PBE+D3(BJ) predicts that an ultrathin sheet of BiSbSeTe2 (C2/m, No. 12) (1-layer-thick film) has an electron affinity (EA) of 4.36 eV.

LDA predicts that the (010) surface of Ta2O5 (Cmmm) (6.5 Å film) has an electron affinity (EA) of 4.06 eV. Experiment gives Ta2O5 (phase not stated) an electron affinity of 3.3 eV.

PBE+D3 gives orthorhombic SrSnO3(001) (Pnma, No. 62) (film 11.6 angstroms in thickness) an electron affinity (EA) of 4.95 eV.

PBE+U+D3(BJ) gives the (111) surface of Cu2O (Pn-3m) (9.8 Å film) an electron affinity (EA) of 3.82 eV. Experiment gives Cu2O (cuprite, Pn-3m) an electron affinity of 3.1 eV (300 K, approximate).

HSE06@PBE gives Mg3SSeTe(11-20) (P3m1, No. 156) (film 6.4 angstroms in thickness) an electron affinity (EA) of 2.98 eV.

PBE gives the (100) surface of In2PAs (Pmn21) (8.6 Å film) an electron affinity (EA) of 4.06 eV.

PBEsol gives a (001)-oriented film of SrSnP (approximately 9 Å thick, indexed in the ordered unit cell, with In on the outermost Sn sites) an electron affinity (EA) of 4.56 eV.

PBE+U gives the (010) surface of ZnTiO3 (Pna21) (5.1 Å film) an electron affinity (EA) of 3.23 eV.

PBEsol gives GaP(110) (film 7.7 angstroms in thickness) an electron affinity (EA) of 4.24 eV. When it is measured, the electron affinity is 3.45 eV (single crystal, (110) face, cleaved surface, approximate preliminary value, photoemission).

PBE gives CuGaSeTe(010) (Cc, No. 9) (film 8.2 angstroms in thickness) an electron affinity (EA) of 3.92 eV.

PBEsol gives the (100) surface of Pb2SSe (P4/nmm) (6.4 Å film) an electron affinity (EA) of 3.99 eV.

PBE+D3(BJ) predicts that ordered Sn0.25Si0.25Ge0.5(11-20) (R3m, No. 160) (hydrogen-terminated film, 6.2 Å thick) has an electron affinity (EA) of 3.21 eV.